Calculated properties

Within r2SCAN+SOC, monoclinic TaAsO$_4$ [Pc, No. 7] is found to have a valence-band spin splitting Δ$_v$ of 6 meV, a k-linear spin-splitting coefficient of the valence band of 0.10 eV Å and a CB spin splitting of 63 meV.
tetragonal AlPTe$_4$ [P$\bar{4}$2c, No. 112] was studied in r2SCAN+rVV10, where its compression modulus equals 18 GPa.
Within r2SCAN+rVV10, CuK2HCl6 [P2_1/c] is found to have a mean Bader charge on potassium atoms of 0.88 e, a mean Bader charge on copper atoms of 0.99 e, a mean Bader charge on hydrogen atoms of 0.42 e and a mean Bader charge on chlorine atoms of -0.53 e.
Cd3Zn3(BO3)4 [R3] was studied in DFT (r2SCAN), where its VB1–VB2 splitting equals 0.17 eV.
Within r2SCAN+U shifted to the HSE06 gap, tetragonal CoMnAlO$_4$ [P4$_1$22, No. 91] is found to have a calculated absorption onset energy minus bandgap of 0.30 eV, an energy at which direct absorption first reaches 10 per micrometre of 3.47 eV, a direct contribution to the absorption coefficient at 589 nm of 0.34 per μm and a η$_{max}$ of an ideal 0.5 μm thick solar cell (direct transitions only) of 16.0 %.
Within DFT (r2SCAN), trigonal K$_2$PdC$_2$ [P$\bar{3}$m1, No. 164] is found to have a VB1–VB2 splitting of 0.00 eV.
Within r2SCAN shifted to the HSE06 gap, monoclinic KAcCu$_2$H$_6$ [C2/c, No. 15] is found to have a n$_∞$ of 2.12, an ion-clamped dielectric constant of 4.48, a refractive index at 589 nm of 2.27, a birefringence Δn at long wavelengths of 0.060, a birefringence Δn at 589 nm of 0.084 and an energy at which direct absorption first reaches 1 per micrometre of 2.79 eV.
Within r2SCAN+rVV10, cubic CuTi$_2$Te$_4$ [Fd$\bar{3}$m, No. 227] is found to have a size of the spin moment per titanium atom with spin-orbit interaction included of 0.57 Bohr magnetons and a total spin magnetic moment with spin-orbit coupling of 1.06 μB per formula unit.